First-principles data

InGaZnO$_4$ quenched into the amorphous state at 3 K ps⁻¹, O atom (neighbours Ga at 1.87 Å (which has 4 O), Ga at 1.91 Å (5 O), Zn at 2.15 Å (4 O), Zn at 2.24 Å (3 O); 3.17 Å from the defect) at an O vacancy (charge 0; the missing O was bonded to 1 Ga and 3 Zn; nearest metals Ga at 1.6 Å, Zn at 1.8 Å, Zn at 1.8 Å, Zn at 3.1 Å and Ga at 3.4 Å)
functional: r2SCAN ΔSCF
remark: not checked against measurements; a learned potential made the glass
E$_B$(O 1s) − ⟨E$_B$(O 1s, defect-free film)⟩: 0.98 eV